Compound & Case & Functional & Remark & Energy released per atom when isolated adatoms aggregate into the cluster (positive if exothermic) [eV] & ΔE for detaching one adatom to infinite separation on the surface [eV] & Average binding energy per atom of the supported cluster, free-atom reference (positive = bound) [eV] \\
\hline
a 4-atom Sn cluster on bare RuO2(110) & lowest form found, unreacted with the surface & r2SCAN+rVV10 & this method missed its lab check; the slab's magnetism may be an artefact & -0.29 & -0.41 & 3.95 \\